Calculated properties

According to DFT-r2SCAN, Ge2O7ScY (C2) has a longitudinal e_max of 1.19 C m⁻², a maximum longitudinal piezoelectric coefficient d33* of 24.4 pC/N, a largest shear piezoelectric strain coefficient of 58.7 pC/N, an abs(dh) of 3.5 pC/N, a maximum g33 over all directions of 176 mV m/N and a largest squared thickness coupling factor of 7.6 %.
According to DFT-r2SCAN, AlO6Sc3 (Cmc21) has a longitudinal e_max of 0.59 C m⁻², a maximum longitudinal piezoelectric coefficient d33* of 2.9 pC/N, a largest shear piezoelectric strain coefficient of 7.6 pC/N, an abs(dh) of 0.2 pC/N, a maximum g33 over all directions of 19.6 mV m/N and a largest squared thickness coupling factor of 0.7 %.
At the r²SCAN and PBEsol+U level, Cu4MnSi2S7 (C2) shows a longitudinal e_max of 0.16 C m⁻², a maximum longitudinal piezoelectric coefficient d33* of 1.7 pC/N, a largest shear piezoelectric strain coefficient of 3.8 pC/N, an abs(dh) of 0.1 pC/N, a maximum g33 over all directions of 18.7 mV m/N and a largest squared thickness coupling factor of 0.2 %.
At the r²SCAN+rVV10 and r²SCAN level, BeGeSb2 (I-42d) shows a longitudinal e_max of 0.06 C m⁻², a maximum longitudinal piezoelectric coefficient d33* of 0.6 pC/N, a largest shear piezoelectric strain coefficient of 1.2 pC/N, an abs(dh) of 0.0 pC/N, a maximum g33 over all directions of 4.6 mV m/N and a largest squared thickness coupling factor of 0.0 %.